Within harmonic transition-state theory on optB88-vdW//rev-vdW-DF2, the surface reaction ZnI$_2$_ads → ZnI_ads + I_ads on single-crystal Mo(110) (remark: the same calculation in rev-vdW-DF2 missed its lab check on barriers; a bond is so stretched that an adsorbate may be little more than its pieces) is found to have a log10 k$_f$(200 °C) in s⁻¹ of 11.9, a log10 k$_f$(300 °C) in s⁻¹ of 11.9, a log10 k$_f$(400 °C) in s⁻¹ of 12.0 and a 300 °C reverse rate constant per site at unit coverages, log10(k/s⁻¹) of 8.4. C$_2$H$_5$/Ru(0001) precovered with dmbd at a density of 1.3 nm⁻² (1.59 nm² cell, dmbd: 2,3-dimethylbutadiene) was studied in RPBE//rev-vdW-DF2 (remark: the same calculation in rev-vdW-DF2 missed its lab check on clean surfaces), where its E$_{form}$ using CH$_4$ gas and H$_2$ gas as references equals 1.82 eV.